Computed values

Calculations on intermetallic ZrCoNi2Al4 (P4/mmm) with HSE yield a density of states within about 0.2 eV of the Fermi level of 0.227 states/eV per atom.
Calculations on Bi-I (+2.25% shear strain between [1-100] and [11-20]) with HSE (remark: doubtful: the k-mesh, or the interpolation on it, may be too coarse) yield a density of states within about 0.2 eV of the Fermi level of 0.050 states/eV per atom.
With DFT-LDA, we obtain for intermetallic TaTiNbMo5 (I4mm) a density of states within about 0.2 eV of the Fermi level of 0.653 states/eV per atom.
With GGA-PBEsol, we obtain for Cu2GePbP4 (I-4) a density of states within about 0.2 eV of the Fermi level of 0.481 states/eV per atom.